As2Se3 [C2/m, monoclinic], aluminum interstitial (Al_i) | DD-RSH-CAM (remark: this charge state isn't settled) | nearest-neighbour Al–Se distance, charge state +3: 2.54 Å | nearest-neighbour Al–Se distance, charge state +1: 2.38 Å